Calculated properties

Mg5NiIn (P4/mmm) was studied in WC, where its N(E) within ~0.2 eV of E_F equals 0.396 states/eV per atom.